Computed values

| compound | system | theory | remark | defect level for the vertical transition from charge -1 to -2, measured from the silicon valence band edge [eV] | Franck-Condon relaxation energy in charge state -2 after the vertical transition from -1 [eV] | defect level for the vertical transition from charge -2 to -1, measured from the silicon valence band edge [eV] | Franck-Condon relaxation energy in charge state -1 after the vertical transition from -2 [eV] | ΔQ (-1/-2) [amu^½ Å] |
|---|---|---|---|---|---|---|---|---|
| Si vacancy near the interface of nitrided SiO2 on Si(110) | 2.7 Å on the Si side of interface 1, site bonded to 4 Si atoms | hybrid DFT (HSE06) | one site in one model; one charge is only metastable; a nearby site is lower; a lower state of another sort isn't counted; this method missed its lab check | 1.37 | 0.22 | 0.93 | 0.22 | 3.1 |